compound, theory, remark, upper limit of log10 k∞ (k∞ in s⁻¹) at 200 °C, upper limit of log10 k∞ (k∞ in s⁻¹) at 300 °C, upper limit of log10 k∞ (k∞ in s⁻¹) at 400 °C
gas-phase reaction Hf(NMe2)3 → Hf(NMe2)2 + NMe2, a collision-limit estimate on r²SCAN-D4//PBE0-D3(BJ), not checked against measurements, -20.5, -13.6, -8.8